Computed values

## Ba-Sc-Al compound BaSc₄Al₅ (space group P4/mmm), (101)-oriented surface, slab thickness = 13.6 Å
HSE03 results
work function: 3.19 eV

## PdCu₄Sb (palladium copper antimonide) (space group F-43m)
r²SCAN results
lattice constant a: 6.914 Å

## Al3B4N6As (space group R3m), Ge substituting for B (site 1 of 4), 25% Ge
r2SCAN+SOC results
density of states within about 0.4 eV of the Fermi level: 0.160 states/eV per atom

## Ca₆Sn₂O (calcium tin oxide) (space group P-3m1), (10-11)-oriented surface, slab thickness = 12.3 Å
r2SCAN+D3(BJ)-ATM results
surface energy: 0.93 J/m²